compound & system & method & remark & saddle-point energy with respect to the gaseous reactant [eV] \\
\hline
reaction Ni(acac)2* → Ni(CH3C(O)CHC(CH2)O)(acac)* + H* on Ni/Si-terminated NiSi(111) precovered with 3.9 CH3 per nm² & 1.54 nm² cell, acac: acetylacetonate & RPBE//rev-vdW-DF2 & any barrier to entering the layer is left out & 2.68 \\